Task: estimate the r²SCAN+rVV10 result for Ga4Al3BN4As4 in P3m1 (remark: doubtful: it includes the strain energy of another functional's geometry).
Answer: formation energy -0.3 eV per atom